Computed values

Task: estimate the PBE result for PtNiSi$_{2}$ (Pmc2$_{1}$, #26) (+3% biaxial strain parallel to (100)).
Answer: average volume per atom 14 A^3/atom